| Crystal | Symmetry | System | Method | Remark | Result |
|---|---|---|---|---|---|
| Cd4ZnS5 | I-4m2 | - | WC | - | directional harmonic mean hole mass ⟨1/m$_h$*⟩⁻¹ 0.310 m_e |
| monoclinic Al$_2$Te$_2$S$_3$ | C2/m | with the lattice vectors of Ga$_2$Te$_2$S$_3$ | TASK | doubtful | directional harmonic mean hole mass ⟨1/m$_h$*⟩⁻¹ 0.317 m_e |
| Sr2NF | Fd-3m | - | vdW-DF-cx | doubtful | directional harmonic mean hole mass ⟨1/m$_h$*⟩⁻¹ 5.186 m_e |
| monoclinic C$_{20}$H$_{18}$ | C2 | biaxial ε$_∥$ = +2.4%, (001) plane | r2SCAN+D3(BJ) | - | directional harmonic mean hole mass ⟨1/m$_h$*⟩⁻¹ 3.087 m_e; E$_{strain}$ 0.227 meV atom⁻¹; avg. in-plane stress (+ = tension) 0.190 GPa |
| NiAs-type magnesium telluride | P6$_3$/mmc | uniaxial [11$\bar{2}$0] strain of +2% | MN12-L | - | directional harmonic mean hole mass ⟨1/m$_h$*⟩⁻¹ 0.403 m_e |
| cubic Cs$_2$LiNF$_6$ | Fm$\bar{3}$m | at 6 GPa | r²SCAN | doubtful | directional harmonic mean hole mass ⟨1/m$_h$*⟩⁻¹ 4.145 m_e |
| orthorhombic AlIn$_3$N$_4$ | Amm2 | - | LDA | - | directional harmonic mean hole mass ⟨1/m$_h$*⟩⁻¹ 0.355 m_e |
| tetragonal platinous sulfide | P4$_2$/m | [100], [001] shear strain component = +0.75% | GGA-PBEsol | doubtful: the gap is so narrow that the bands may be inverted | directional harmonic mean hole mass ⟨1/m$_h$*⟩⁻¹ 0.620 m_e |
| trigonal Ga$_4$Al$_4$Te$_3$SeS$_4$ | P3m1 | - | rev-vdW-DF2 | doubtful | directional harmonic mean hole mass ⟨1/m$_h$*⟩⁻¹ 0.267 m_e |
| rhombohedral InAl$_4$P$_4$Sb | R3m | +3% equibiaxial strain in (0001), other strain components zero | r²SCAN | - | directional harmonic mean hole mass ⟨1/m$_h$*⟩⁻¹ 0.288 m_e; E$_{strain}$ 22.57 meV atom⁻¹; avg. in-plane stress (+ = tension) 4.905 GPa |
| trippkeite copper(II) metaarsenite | - | biaxial ε$_∥$ = +0.75%, (110) plane | r2SCAN+D3(BJ) | doubtful | directional harmonic mean hole mass ⟨1/m$_h$*⟩⁻¹ 2.681 m_e |
| rhombohedral BeZn$_3$Te$_3$S | R3m | - | LDA | - | directional harmonic mean hole mass ⟨1/m$_h$*⟩⁻¹ 0.276 m_e |